{"formula": "Cr2GeO6", "sg": "Pmn21", "xc": "r2SCAN", "remark": "the magnetic order is undecided", "net magnetization [Bohr magnetons per atom]": 0.4}
{"formula": "FeMoSi", "sg": "F-43m, #216", "xc": "r2SCAN", "incompressibility [GPa]": 235}
{"formula": "Cs3TaO4", "sg": "Pnma", "xc": "r2SCAN", "shear modulus G [GPa]": 8, "Young's modulus of elasticity [GPa]": 21}
{"formula": "(010)-oriented CrB-type AlHf surface", "xc": "r2SCAN", "γ_surf [J/m2]": 1.9}
{"formula": "Zn15Pb2Ge15As32", "sg": "P-4", "case": "no spin", "xc": "HSE06", "volumetric mass density [g/cc]": 5.36}
{"formula": "AlMgTe2I", "sg": "I-42d, #122", "xc": "r2SCAN+rVV10", "shear modulus G [GPa]": 13, "Young's modulus of elasticity [GPa]": 34}
{"formula": "Ca2SeS", "sg": "Pmmn, #59", "xc": "r2SCAN", "volume per atom [Å3/atom]": 25}
{"formula": "Pt2Ti5C4", "sg": "R-3m, #166", "xc": "r2SCAN", "net magnetization [Bohr magnetons per atom]": 0.0}